Cd5AuAg2 in Immm was studied in PBEsol (remark: doubtful: the cell and its end members may not have kept one structure), where its mixing enthalpy with respect to Cmmm Au3Ag and Cmmm Cd3Ag equals -64.05 meV atom⁻¹.